First-principles data

Calculations on an In atom (neighbours O at 2.12, 2.13, 2.14, 2.17 and 2.20 Å; nearest metal In at 3.23 Å; 3.73 Å from the defect) at an O vacancy (charge +1; the missing O was bonded to 2 Ga and 1 Zn; nearest metals Ga at 1.8 Å, Zn at 2.1 Å, Ga at 2.5 Å, In at 3.4 Å and In at 3.7 Å) in low-density amorphous InGaZnO₄ (5.24 g/cm³) with HSE06 on r2SCAN geometries (remark: not checked against measurements; a learned potential made the glass; this method's Ga and In couplings were 30 to 70% too small in two measured radicals; the isotropic part lacks core polarization; this form is never the stable one in HSE06) yield an isotropic hyperfine interaction with the indium-115 nucleus of 41.9 MHz, a principal ¹¹⁵In hyperfine coupling constant of least magnitude of 40.3 MHz, a ¹¹⁵In A-tensor principal value (middle by absolute value) of 40.9 MHz and a principal ¹¹⁵In hyperfine coupling constant of greatest magnitude of 44.5 MHz.